When CH on Ru(10-15) (cell cross-section 1.35 nm^2) is calculated with optB88-vdW//rev-vdW-DF2, the mean formation energy per adsorbate (13.3 per nm², against CH4(g) and H2(g)) is 0.98 eV and the mean formation energy per adsorbate (14.8 per nm², against CH4(g) and H2(g)) is 1.14 eV.
When the band of the bend of SiH bonded to two Ge and Si (mixed with the bend of SiH bonded to three Ge; 5 modes per cell) on H-terminated Si0.5Ge0.5(100)-(2×1) (one H per dimer atom) (supercell cross-section 1.2 nm²) is calculated with r²SCAN+rVV10 (remark: one random arrangement of the alloy), the share of the named motion in the band is 65 %.
When the loss of SH from Mg(SH)2 to give Mg(SH) in the gas phase is calculated with ωB97M-V//ωB97X-D3(BJ) (remark: not checked against measurements), the bond dissociation energy at 0 K is 3.62 eV.
When a coherent epitaxial Ru film on Ta(100) is calculated with r²SCAN+rVV10 (remark: this method missed its lab check on wetting), the energy per atom to add monolayer 1 from the unstrained bulk metal (negative if it wets) is -0.86 eV, the energy per atom to add monolayer 2 from the unstrained bulk metal is 0.96 eV, the energy per atom to add monolayer 3 from the unstrained bulk metal is 0.44 eV, the change in surface energy from the first monolayer, against the bulk metal is -1.27 J/m², the binding energy per atom of the first monolayer against free atoms (positive if bound) is 7.53 eV and the energy per atom to bury the first monolayer under the substrate's top layer is 0.47 eV.
We ran optB88-vdW//r²SCAN+rVV10 on the reaction [C4H12NSi]* + Mo(CO)6 → [C4H12NSi]Mo(CO)5* + CO at a full inhibitor layer of bis(dimethylamino)dimethylsilane (bound by SiMe2(NMe2)2 + H* → SiC4H12N* + C2H7N; 1.8 per nm²) on amorphous Al2O3 with 7.2 OH per 100 Å² of surface (simulation cell cross-section 1.11 nm²) (remark: not checked against measurements; one patch of a glass that a learned potential made; the slab has a lower form) and found that its reaction energy (from the separated reactants to the adsorbed products) is 0.23 eV and its reaction energy (from the separated reactants to the separated products) is 0.49 eV.
When a parallel bilayer of H-MoTe2 sliding from AbA BcB to AbA CaC stacking (at +2% biaxial strain, sites lettered from the bottom, anions in capitals) is calculated with LDA (remark: the same calculation in r2SCAN+rVV10 missed its lab check), the width of a shear domain wall (Frenkel-Kontorova model) is 2.73 nm.
When a Cl atom (in BCl2; bonded to B) of reacted BCl3 (split into BCl2 (on Ir) and Cl (on Ir)) on bare (111)-oriented iridium surface (coverage 0.98 × 10¹⁴ cm⁻²) is calculated with RPBE ΔSCF on r²SCAN+rVV10 geometries (remark: not checked against measurements; other products may be lower), the core-level Cl 2p3/2 binding-energy shift (relative to Cl bonded to B in gaseous BCl3, after adding the adsorbate-free surface's work function) is -2.22 eV.
When Cu at the Σ3 (112)[1-10] CTB in BCC Mo (sitting substitutionally on Mo positions, solute excess counted as 1.37 solute atoms per nm²) is calculated with LAK + Landauer transport (remark: the same calculation in r2SCAN missed its lab check on pure metals' clean boundaries; may not be converged), the specific resistance added to the clean boundary's is 0.070 fΩ m², the specific resistance is 0.747 fΩ m², the mean electron reflection probability is 46.3 % and the Landauer conductance per area is 0.6197 ×10¹⁵ S/m².
When the metal atom (of those within 4 Å) whose 1s level changes most at interstitial H (charge +1) in amorphous In-Ga-Zn-O (In:Ga:Zn = 2:1:2) is calculated with LAK on r²SCAN geometries (remark: such values missed their lab check; a learned potential made the glass; some sites aren't minima in HSE06; some sites include a lasting rearrangement of the glass), the size of the quadrupole coupling C_Q of ⁶⁷Zn (mean over 7 sites where that is Zn) is 21.6 MHz, the size of the quadrupole coupling C_Q of ⁶⁷Zn (lowest of 7 sites where that is Zn) is 12.0 MHz, the size of the quadrupole coupling C_Q of ⁶⁷Zn (highest of 7 sites where that is Zn) is 27.9 MHz and the scatter (1σ) of the size of the quadrupole coupling C_Q of ⁶⁷Zn (over 7 sites where that is Zn) is 6.4 MHz.
When a Mo_i center in ordered PbZr0.5Ti0.5O3 (space group R3m, #160) is calculated with HSE06 (remark: a lower state may be missing; less sure for a partly filled d or f shell; the host's gap is unsure; this method missed its lab check), the transition level above valence band (+1/0) is 3.15 eV and the transition level below conduction band (+1/0) is 0.78 eV.
When Lu2Ni2In (space group P4/mbm, #127) (r2SCAN-optimized geometry) is calculated with r²SCAN+SOC + Boltzmann transport with a constant relaxation time (remark: the same calculation in r2SCAN missed its lab check on Hall coefficients for a constant mean free path), the ordinary weak-field Hall coefficient at 295 K (negative if electron-like) (field along a) is -1.27 ×10⁻¹⁰ m³/C, the ordinary weak-field Hall coefficient at 295 K (negative if electron-like) (field along c) is -1.07 ×10⁻¹⁰ m³/C and the ordinary weak-field Hall coefficient at 295 K (negative if electron-like) (averaged over directions) is -1.20 ×10⁻¹⁰ m³/C.
We ran PBE0-D3(BJ)/SMD//B3LYP-D4 on the process H2O + SiF(OH)2(OSiH3) → HF + Si(OH)3(OSiH3) in the aqueous phase (undissociated solutes at 1 mol L⁻¹ in pure water, no explicit solvent molecules) (remark: checked against only a few measurements; the continuum hydrates HF too weakly) and found that its Gibbs energy of reaction at 25 °C is 31.6 kJ/mol.
We ran r²SCAN+rVV10//rev-vdW-DF2 on the dissociation of adsorbed SiH2OCH3 into adsorbed CH3O and SiH2 on the Si-terminated TaSi2(10-12) surface (remark: not checked against measurements; the surface itself rearranges) and found that its reaction energy (each species adsorbed separately) is -0.26 eV.
We ran LAK on r²SCAN geometries on an O atom (bonded to 1 Ga and 2 Zn at 1.84 to 1.99 Å) in amorphous In-Ga-Zn-O (In:Ga:Zn = 2:1:1) (no defects, quench #6) (remark: such values missed their lab check; a learned potential made the glass) and found that its quadrupole coupling C_Q of ¹⁷O is 3.78 MHz.
We ran HSE06 on r²SCAN geometries on an In atom (bonded to 5 O; 2.65 Å from the defect) at interstitial H (charge -1; as a hydroxyl; nearest metals In at 2.6 Å, In at 2.6 Å, In at 3.2 Å, Ga at 3.2 Å and In at 3.3 Å) in amorphous In-Ga oxide (In:Ga = 3:1) (remark: such values missed their lab check, which had only other elements; a learned potential made the glass; it may ionize in a larger cell; metals trap two of the electrons, and in HSE06 such forms are almost never as stable as charge +1) and found that its quadrupole coupling C_Q of ¹¹⁵In is 181 MHz.
We ran HSE06 on a Mg_i center in argutite (GeO2) (in the energetically most favorable arrangement on its migration route) (remark: not checked against measurements) and found that its lowest principal value of the elastic dipole (positive if it expands the crystal) (charge +2, Fermi level at the valence band top) is 7.0 eV, its middle principal value of the elastic dipole (positive if it expands the crystal) (charge +2, Fermi level at the valence band top) is 20.7 eV and its highest principal value of the elastic dipole (positive if it expands the crystal) (charge +2, Fermi level at the valence band top) is 32.6 eV.
We ran r²SCAN+rVV10//rev-vdW-DF2 on *Al(CH3CH(CH2)CH3)3Cl → *Al(CH3CH(CH2)CH3)3 + *Cl on IrAl(110) (Al/Ir termination) (remark: this method puts whole depositions too far uphill; a bond is so stretched that an adsorbate may be little more than its pieces) and found that its reaction energy (each species adsorbed separately) is -0.25 eV.
We ran RPBE + defect scattering theory on Si vacancy in Pd2Si (space group P-62m) (the 1b Si site) (remark: not checked against measurements; the crystal distorts easily, so it may depend on the cell; may not be converged with the cell's size) and found that its residual resistivity in the dilute limit (averaged over directions) is 33.7 μΩ cm per at.%.
When a free-standing (110) film of 8 cation layers cut from polar orthorhombic (Pca21) HfO2 (polar axis c, with 2 H2O taken up on each face per 36 Å² cell) is calculated with LDA on r²SCAN+rVV10 geometries (remark: the same calculation in r2SCAN+rVV10 missed its lab check), the surface energy (mean of both faces, relative to the crystal and free H2O at 0 K) is -0.02 J/m2 and the energy change from the bare film (per H2O taken up, negative if favorable) is -2.158 eV.
We ran PBE0-D3(BJ)//ωB97X-D3(BJ) on the homogeneous gas-phase silylation step Ni(CH2CHCH2)2 + SiH4 → Ni(CH2CHCH2)(SiH3) + CH3CHCH2 (remark: not checked against measurements) and found that its reaction enthalpy at 298 K is 95.9 kJ/mol.
When the fourth transition state in the aqueous cleavage of the Si-N bond of Si(OSiH3)3-NHSiH3 (a cluster model of silicon oxynitride) by water (3 further explicit waters, in pure water, associative path; at this point: Si-N breaks) is calculated with B3LYP-D4/C-PCM, the Si-N distance (bond to the leaving group) is 2.468 Å and the magnitude of the imaginary frequency is 118 cm-1.
When MoSi2 (space group I4/mmm, #139) (C11b crystal, (110)[1-11] shear loading, hydrostatic confining pressure held at 8 GPa, other stresses relaxed, stress and strain exclude the hydrostatic preload) is calculated with r2SCAN, the volume change (at 1.4% shear strain) is 0.0 %, the volume change (at 3.5% shear strain) is 0.1 %, the volume change (at 7% shear strain) is 0.3 %, the volume change (at 10.5% shear strain) is 0.6 %, the volume change (at 14% shear strain) is 1.0 % and the volume change (at 17.5% shear strain) is 1.6 %.
When the gas-phase dissociative ionization e⁻ + Ta(NtBu)(OH) → Ta(OH) + NtBu⁺ (rearranged) + 2 e⁻ is calculated with B2GP-PLYP-D3(BJ)//ωB97X-D3(BJ) (remark: not checked against measurements; spin-contaminated), the thermochemical threshold energy at 0 K is 12.42 eV.
We ran HSE06 on r²SCAN geometries on a Zn atom (bonded to 4 O; 3.33 Å from the defect) at interstitial H (charge -1; as H on metal; nearest metals Zn at 1.7 Å, Zn at 1.7 Å, Zn at 1.8 Å, In at 2.9 Å and Zn at 3.3 Å) in amorphous In-Ga-Zn-O (In:Ga:Zn = 5:1:6) (remark: such values missed their lab check; a learned potential made the glass; usually not the lowest form at this charge; includes a lasting rearrangement of the glass; the sign means little, as η is near 1) and found that its quadrupole coupling C_Q of ⁶⁷Zn is 17.8 MHz.